Computed values

| Compound | Case | Functional | Remark | O 1s XPS binding energy shift (initial-state approximation) referenced to the mean of all O sites in the defect-free film [eV] | O 1s binding energy shift without final-state effects, relative to the same atom in the absence of the defect [eV] |
|---|---|---|---|---|---|
| amorphous gallium zinc oxide with an atomic Ga:Zn ratio of 1:1 | O atom (bonded to 2 Ga and 2 Zn; to 2 Ga and 1 Zn without the defect; 2.37 Å from the defect) at an O vacancy (charge +2; the missing O was bonded to 2 Ga and 1 Zn; nearest metals Zn at 1.6 Å, Ga at 2.2 Å, Ga at 2.6 Å, Zn at 3.2 Å and Ga at 3.3 Å) | DFT-r2SCAN | not checked against measurements; a learned potential made the glass; includes a lasting rearrangement of the glass; without the cell's charged background, about 0.2 eV higher per unit of positive charge; with the core hole its sign may differ | 0.69 | 0.92 |
| a-InGaZnO (In:Ga:Zn = 3:1:1) | O atom (bonded to 2 In and 1 Ga; to 3 In and 1 Ga without the defect; 2.31 Å from the defect) at an O vacancy (charge +2; the missing O was bonded to 2 In and 1 Ga; nearest metals Ga at 2.1 Å, In at 2.2 Å, In at 2.3 Å, In at 3.2 Å and Zn at 3.3 Å) | DFT-r2SCAN | not checked against measurements; a learned potential made the glass; includes a lasting rearrangement of the glass; without the cell's charged background, about 0.2 eV higher per unit of positive charge; with the core hole its sign may differ | 0.07 | 0.08 |